Crystal & Space group & Case & Functional & Remark & Result \\
\hline
Ba4Sn2SO7 & C2/m & - & r²SCAN+rVV10 & - & conduction-band effective mass 0.46 m0 \\
Cr$_6$SnSi & P3 & - & r²SCAN & - & length of lattice vector a 6.545 Å; cell length c 7.998 Å \\
FeGaO4 & I41md & +0.8% biaxial strain in the (001) plane & GGA-PBEsol & - & volume per atom 9.5 Å3/atom \\
Fe$_3$Co$_2$Ni$_7$ & C2 & ε$_{biax}$ = -1% in the (001) plane & HSE & - & magnetization M 1.54 μB per atom \\
Ti2TaSn & P42/mmc & -2% biaxial strain in the (001) plane & optB88-vdW & - & DOS within ~0.2 eV of E$_F$ 1.630 states/eV per atom \\
CrPd$_{12}$Zn$_3$ & P4/mmm & - & GGA-PBEsol & - & magnetization M 0.15 μB per atom \\
HfZrTaS$_6$ & P3m1 & P = 1 GPa & rev-vdW-DF2 & - & DOS within ~0.2 eV of E$_F$ 0.300 states/eV per atom \\
Tl$_4$MnSnF$_{12}$ & R$\bar{3}$m & P = 6 GPa & LAK & - & magnetization M 0.17 μB per atom \\
PtPd$_3$ & Cmmm & - & r²SCAN & - & shear sound speed (polycrystalline) 1.899 km s⁻¹; θ$_D$ from the mean sound velocity 259.1 K \\
RbTiBr$_3$ & P6$_3$/mmc & ε$_{biax}$ = -1.6% in the (11$\bar{2}$0) plane & OFR2 & doubtful: the k-mesh, or the interpolation on it, may be too coarse & magnetization M 0.28 μB per atom \\
wolframite-type NiWO$_4$ & - & - & r²SCAN & - & lowest photon energy hν with α ≥ 10 μm⁻¹ 3.008 eV; optical reflectance for 589 nm light 23.00 %; index of refraction n for 589 nm light 2.841; k (589 nm) 0.071; index of refraction n for 193 nm light 1.723; k (193 nm) 1.242 \\
RuCo$_2$Al$_3$ & P4/mmm & - & SevenNet-l3i5 (machine-learned potential) & - & volume per atom 12.4 Å3/atom \\
C$_{13}$H$_{16}$Ru & P2$_1$2$_1$2$_1$ & P = 8 GPa & HSE06+D3 & - & d$_{max}$ from C to its first coordination shell 1.477 Å; volumetric change -23.15 % \\
SrCaMg$_2$Cu$_4$ & P4/mmm & - & OFR2 & - & DOS within ~0.4 eV of E$_F$ 0.432 states/eV per atom \\
In6MoO12 & R-3 & - & MS1 & - & formation enthalpy -1.70 eV/atom \\
LiMnPO$_5$ & P$\bar{1}$ & - & MACE-MPA-0 (machine-learned potential) & - & volume per atom 10.5 Å3/atom \\
HfTiRh6 & P4/mmm & -2.4% biaxial strain in the (001) plane & HSE & - & volume per atom 13.9 Å3/atom \\
Au$_4$In$_3$Sb & I4/mmm & - & PET-OMat-S (machine-learned potential) & - & lowest zone-centre optic mode frequency (negative when imaginary) 16.91 cm-1 \\
Pd$_3$Se$_4$ & C2/m & - & PBEsol+DMFT & - & largest screened d-shell local moment in the paramagnetic phase 0.046 Bohr magnetons; instantaneous d-shell moment (maximum over sites) 0.934 Bohr magnetons; quasiparticle mass renormalisation 1.057 \\
BaSrSn$_2$Br$_{12}$ & R$\bar{3}$m & - & HSE & - & calculated minimum direct band gap 2.370 eV \\
Cu$_2$MoSe$_4$ & C2 & - & PBEsol+DMFT & - & largest screened d-shell local moment in the paramagnetic phase 0.026 Bohr magnetons; instantaneous d-shell moment (maximum over sites) 1.775 Bohr magnetons; quasiparticle mass renormalisation 1.047 \\
CsAlSe2 & C2/c & - & HSE & - & calculated minimum direct band gap 3.812 eV; harmonic mean of the directional hole effective masses 1.435 m0 \\
Na$_2$TlNbO$_4$ & I$\bar{4}$2m & ε$_{biax}$ = -1% in the (110) plane & mBJ & - & conduction-band effective mass 0.85 m0 \\
Ta$_2$CoZn & P4/mmm & - & r²SCAN+rVV10 & - & volume per atom 14.7 Å3/atom \\